First-principles data

| crystal | system | functional | remark | result |
|---|---|---|---|---|
| bare TiO$_{2}$ anatase (101) surface | I atom (in H2ISi; bonded to Si, and to Ti of the surface) of reacted SiH2I2 (split into H2ISi (on O and Ti) and I (on Ti)), coverage 0.86 per nm² | r2SCAN on r2SCAN+rVV10 geometries | other products may be lower | ground-state QTAIM charge of I -0.54 e; net Bader charge of the core-ionized iodine atom, core-hole charge included 0.13 e; core-hole-induced increase in the adsorbate's Bader electron count (overestimates CT) 0.19 |
| (0001)-oriented hexagonal La$_{2}$O$_{3}$ with a hydroxylated surface carrying 10.0 OH sites per nm² | I atom (bonded to 2 La of the surface; accepting 2 H bonds from O) of reacted SiH2I2 (split into H2ISi (on O) and I (on La)), coverage 0.83 per nm² | r2SCAN on r2SCAN+rVV10 geometries | one of several forms of this termination; the surface is metastable, as it has a lower form; other products may be lower; a little less sure, as it converged slowly | net Bader charge of the core-ionized iodine atom, core-hole charge included 0.04 e; core-hole-induced increase in the adsorbate's Bader electron count (overestimates CT) 0.19 |
| ZnO(10$\bar{1}$0) (wurtzite), fluorinated, 11.9 F per square nanometre | I atom (in H2ISi; bonded to Si) of reacted SiH2I2 (split into FH2ISi (with F from the slab, with no bond to the surface) and I (on Zn)), coverage 0.75 per nm² | r2SCAN on r2SCAN+rVV10 geometries | the surface is metastable, as it has a lower form; other products may be lower | ground-state QTAIM charge of I -0.57 e; net Bader charge of the core-ionized iodine atom, core-hole charge included 0.15 e; core-hole-induced increase in the adsorbate's Bader electron count (overestimates CT) 0.15 |